Formula; System; Method; Remark; IR intensity per cell with the field normal to the surface [km/mol]
OH-terminated amorphous SiO2 (4.1 OH nm⁻²); band of the Si-O stretch of OH bonded to Si (one mode per cell) at the reacting site after the step O-H* + (O)2Hf(NEtMe)2* → (O)3Hf(NEtMe)* + HNEtMe (earlier: Hf(NEtMe)4 binds at O-H and loses NEtMe as HNEtMe, then the grafted group loses NEtMe as HNEtMe to another O-H), simulation cell of 1.5 nm²; r²SCAN+rVV10; "not checked against measurements; one small patch, and a learned potential made the glass; the product may have lower forms"; 15